Simulation summary

V_Si near the interface of 4H-SiC with SiO2 on both polar c-plane faces, 3.2 Å into the 4H-SiC from interface 1, the Si face, (0001), of 4H-SiC against SiO2, at a site bonded to 4 C; hybrid DFT (HSE06) (remark: one site in one model); total spin magnetization in charge state -4 0.00 Bohr magnetons; minimum carbon–carbon separation across the vacancy in the -4 charge state 3.39 angstrom
an O vacancy with added F near the interface of amorphous SiO2 on amorphous InGaZnO4, 1.3 Å into the amorphous InGaZnO4 from interface 1; hybrid DFT (HSE06) (remark: one site in one model); total spin magnetization in charge state +1 0.00 Bohr magnetons; length of the shortest bond formed by the F atom, with Ga, charge state +1 1.901 angstrom; intrinsic atomic orbital (IAO) partial charge of F in charge state +1 -0.52 e